DFT results

Q: What does PBEsol, harmonic give for BaSc2OF6 (space group #65)?
A: The lowest Γ-point optical phonon frequency (PBEsol, negative if imaginary) is 18 cm^-1, the highest Γ-point phonon frequency without LO-TO splitting (PBEsol) is 798 cm^-1, the minimum phonon wavenumber over wave vectors that double the unit cell (DFT-PBEsol, negative when imaginary) is -101 cm^-1, the PBEsol frequency of the most unstable phonon mode (negative, or 0 if no mode is unstable) is -101 cm^-1 and the maximum phonon frequency (PBEsol) is 911 cm^-1.

Task: estimate the PBEsol, harmonic result for ThOF2 (space group #11) (element: Th).
Answer: lowest Γ-point optical phonon frequency (PBEsol, negative if imaginary) 102 cm^-1, highest Γ-point phonon frequency without LO-TO splitting (PBEsol) 565 cm^-1, minimum phonon wavenumber over wave vectors that double the unit cell (DFT-PBEsol, negative when imaginary) 28 cm^-1, PBEsol frequency of the most unstable phonon mode (negative, or 0 if no mode is unstable) 0 cm^-1, maximum phonon frequency (PBEsol) 632 cm^-1 and mean vibrational frequency calculated with the PBEsol functional 270 cm^-1